DFT results

- GaAlNBi [P3m1, #156]: OFR2 (remark: doubtful) mean Fermi velocity 8.137 10⁵ m/s
- U3O8 [P-31m]: DFT-PBEsol energy of formation -2.94 eV per atom [experiment: U3O8 (Amm2): formation enthalpy -3536 kJ/mol (298 K, combustion calorimetry)]
- V2CrRh5 [Amm2, #38], Amm2-type order, 50% pairs of dissimilar atoms: DFT-PBEsol density of states within about 0.4 eV of the Fermi level 0.996 states/eV per atom, energy relative to the Amm2 order with 100% unlike pairs 26.14 meV/atom
- HfWS2Te2 [P3m1, #156]: r2SCAN+rVV10 density of states within about 0.2 eV of the Fermi level 0.227 states/eV per atom